DFT results

amorphous Al2O3 with 7.2 OH per 100 Å² of surface, reaction [C6H6N]* + Mo(MeCp)(CO)2(NO) → [C6H6N]Mo(MeCp)(CO)(NO)* + CO (Mo(MeCp)(CO)2(NO) = dicarbonyl(methylcyclopentadienyl)(nitrosyl)molybdenum) at a full inhibitor layer of aniline (bound by aniline + OH* → C6H6N* + H2O; 4.5 per nm²), 1.11 nm² cell, gas at 10 Pa by transition-state theory on r2SCAN+rVV10 (remark: not checked against measurements; from a constrained structure, not a true saddle; one patch of a glass that a learned potential made; the slab has a lower form; with estimated vibrations) => Arrhenius activation energy referenced to the adsorbed state at 250 °C 4.76 eV, base-10 logarithm of the Arrhenius A factor for reaction from the adsorbed precursor state in s⁻¹ at 250 °C 11.3, log10 k_fwd (k_fwd in s⁻¹, adsorbed reactant) at 250 °C -34.5, log10 of the reactive uptake coefficient at 250 °C -47.8
(101) surface of α-cristobalite SiO2 with 4.9 single Si-OH groups per nm², reaction OH* + BuSH → SBu* + H2O (BuSH = butanethiol), 1.63 nm² cell, gas at 10 Pa by transition-state theory on HSE06-D3(BJ)//r2SCAN+rVV10 (remark: r2SCAN+rVV10 missed its lab check on sticking probabilities) => Arrhenius activation energy referenced to the adsorbed state at 250 °C 1.49 eV, log10 k_fwd (k_fwd in s⁻¹, adsorbed reactant) at 250 °C -2.7, lg(k_rev/s⁻¹), T = 250 °C 9.3, log10 of the reactive uptake coefficient at 250 °C -13.9
amorphous HfO2 with 6.7 OH per 100 Å² of surface, reaction O-H* + Hf(OtBu)4 → O-Hf(OtBu)3* + tBuOH (Hf(OtBu)4 = tetrakis(tert-butoxo)hafnium) at a full inhibitor layer of acetylacetone (enol) (bound by Hacac + OH* → C5H7O2* + H2O; 3.3 per nm²), less one molecule per cell,, 1.19 nm² cell, gas at 10 Pa by transition-state theory on HSE06-D3(BJ)//r2SCAN+rVV10 (remark: not checked against measurements; a surface atom is drawn up, over an unknown barrier; an unconfirmed saddle; crowded by its periodic images; one patch of a glass that a learned potential made; with estimated vibrations) => Arrhenius activation energy referenced to the adsorbed state at 250 °C 1.93 eV, log10 k_fwd (k_fwd in s⁻¹, adsorbed reactant) at 250 °C -9.8
amorphous-like RuO2 layer on Ru(0001) with 3.8 surface OH per nm² (modelling Ru's native oxide), reaction Ru(tmm)(CO)3 → Ru(tmm)(CO)2* + CO (Ru(tmm)(CO)3 = tricarbonyl(trimethylenemethane)ruthenium) at a full inhibitor layer of (dimethylamino)trimethylsilane (bound by SiMe3(NMe2) + H* → SiC3H9* + C2H7N; 2.5 per nm²), 1.57 nm² cell, gas at 10 Pa by transition-state theory on r2SCAN+rVV10 (remark: not checked against measurements; a surface atom is drawn up, over an unknown barrier; from a constrained structure, not a true saddle; one patch of a glass that a learned potential made; the true top may be higher; with estimated vibrations) => Arrhenius activation energy referenced to the adsorbed state at 250 °C 2.04 eV, base-10 logarithm of the Arrhenius A factor for reaction from the adsorbed precursor state in s⁻¹ at 250 °C 12.4, log10 k_fwd (k_fwd in s⁻¹, adsorbed reactant) at 250 °C -7.2, log10 of the reactive uptake coefficient at 250 °C -20.7
TiN(111) covered by a complete O layer continuing the N sublattice, with H on one third of the O atoms, reaction O-H* + AlMe3 → O-AlMe2* + CH4 (AlMe3 = trimethylaluminium), 0.93 nm² cell, gas at 10 Pa by transition-state theory on r2SCAN+rVV10 (remark: this method missed its lab check on sticking probabilities) => Arrhenius activation energy referenced to the adsorbed state at 250 °C 0.11 eV, base-10 logarithm of the Arrhenius A factor for reaction from the adsorbed precursor state in s⁻¹ at 250 °C 13.0, log10 k_fwd (k_fwd in s⁻¹, adsorbed reactant) at 250 °C 11.9, lg(k_rev/s⁻¹), T = 250 °C 4.9, log10 of the reactive uptake coefficient at 250 °C 0.0
amorphous MoO3 with 4.1 OH/nm² (model of the native oxide on Mo), reaction Ru(dmbd)(CO)3 → Ru(dmbd)(CO)2* + CO (Ru(dmbd)(CO)3 = tricarbonyl(2,3-dimethylbutadiene)ruthenium), 1.46 nm² cell, gas at 10 Pa by transition-state theory on rev-vdW-DF2//r2SCAN+rVV10 (remark: this method missed its lab check on sticking probabilities; an approximate top, which may be no true saddle; an electron probably moves on adsorption; its electronic state is in doubt; one patch of a glass that a learned potential made) => Arrhenius activation energy referenced to the adsorbed state at 250 °C 1.07 eV, log10 k_fwd (k_fwd in s⁻¹, adsorbed reactant) at 250 °C 3.1
amorphous Si3N4 with 4.3 NH2 and 4.3 NH per nm², reaction Ru(tmm)(CO)3 → Ru(tmm)(CO)2* + CO (Ru(tmm)(CO)3 = tricarbonyl(trimethylenemethane)ruthenium) at a full inhibitor layer of butanal (bound by butanal → C4H8O*; 0.9 per nm²), 1.16 nm² cell, gas at 10 Pa by transition-state theory on rev-vdW-DF2//r2SCAN+rVV10 (remark: not checked against measurements; an unconfirmed saddle; its edge-sharing tetrahedra may be unusually reactive; one patch of a glass that a learned potential made; the slab has a lower form; with estimated vibrations) => Arrhenius activation energy referenced to the adsorbed state at 250 °C 1.62 eV, log10 k_fwd (k_fwd in s⁻¹, adsorbed reactant) at 250 °C -2.1, lg(k_rev/s⁻¹), T = 250 °C 3.8, log10 of the reactive uptake coefficient at 250 °C -14.7
bare Ru(0001), reaction RuO4 → RuO3* + O* at a full inhibitor layer of 2,2,6,6-tetramethyl-3,5-heptanedione (enol) (bound by Hthd → C11H19O2* + ½ H2; 1.9 per nm²), 1.57 nm² cell, gas at 10 Pa by transition-state theory on rev-vdW-DF2//r2SCAN+rVV10 (remark: not checked against measurements; from a constrained structure, not a true saddle; the adsorbed precursor is ionized, so this holds only at about one per cell; the inhibitors move aside, over an unknown barrier; the top may be a constrained point on the way into the layer; with estimated vibrations) => Arrhenius activation energy referenced to the adsorbed state at 250 °C 0.33 eV, log10 k_fwd (k_fwd in s⁻¹, adsorbed reactant) at 250 °C 8.9
Cu2O(100) with 5.6 bridging OH/nm² (model of native copper oxide), reaction [C6H6N]* + Hf(NMe2)4 → NMe2* + [C6H6N]Hf(NMe2)3 (Hf(NMe2)4 = tetrakis(dimethylamido)hafnium) at a full inhibitor layer of aniline (bound by aniline + OH* → C6H6N* + H2O; 4.2 per nm²), 1.43 nm² cell, gas at 10 Pa by transition-state theory on rev-vdW-DF2//r2SCAN+rVV10 (remark: not checked against measurements; a surface atom is drawn up, over an unknown barrier; an inhibitor lifts off the surface, over an unknown barrier; from a constrained structure, not a true saddle; with estimated vibrations) => Arrhenius activation energy referenced to the adsorbed state at 250 °C 3.90 eV, log10 k_fwd (k_fwd in s⁻¹, adsorbed reactant) at 250 °C -27.6, log10 of the reactive uptake coefficient at 250 °C -41.9
bare C54-TiSi2(001), reaction H2 → H* + H*, 1.57 nm² cell, gas at 10 Pa by transition-state theory on rev-vdW-DF2//r2SCAN+rVV10 (remark: r2SCAN+rVV10 missed its lab check on barriers; the slab has a lower form) => Arrhenius activation energy referenced to the adsorbed state at 250 °C 0.31 eV, log10 k_fwd (k_fwd in s⁻¹, adsorbed reactant) at 250 °C 9.5, lg(k_rev/s⁻¹), T = 250 °C 9.2, log10 of the reactive uptake coefficient at 250 °C -2.4
bare Cu(111), reaction RuO4 → RuO3* + O* at a full inhibitor layer of pyrrole (bound by pyrrole → C4H4N* + ½ H2; 4.0 per nm²), less one molecule per cell,, 1.48 nm² cell, gas at 10 Pa by transition-state theory on optB88-vdW//r2SCAN+rVV10 (remark: not checked against measurements; with estimated vibrations) => Arrhenius activation energy referenced to the adsorbed state at 250 °C 1.10 eV, log10 k_fwd (k_fwd in s⁻¹, adsorbed reactant) at 250 °C 2.6, log10 of the forward rate per site in s⁻¹ at 250 °C, ignoring the reverse reaction 2.6
model of the native oxide film on cobalt, wurtzite CoO(0001) with bridging OH at a surface density of 5.7 nm⁻², reaction [C4H9S]* + HfCl4 → Cl* + [C4H9S]HfCl3 at a full inhibitor layer of butanethiol (bound by BuSH + OH* → C4H9S* + H2O; 5.7 per nm²), 1.40 nm² cell, gas at 10 Pa by transition-state theory on optB88-vdW//r2SCAN+rVV10 (remark: not checked against measurements; from a constrained structure, not a true saddle; this method nearly closes the oxide's gap; with estimated vibrations) => Arrhenius activation energy referenced to the adsorbed state at 250 °C 3.34 eV, log10 k_fwd (k_fwd in s⁻¹, adsorbed reactant) at 250 °C -20.5, log10 of the reactive uptake coefficient at 250 °C -33.9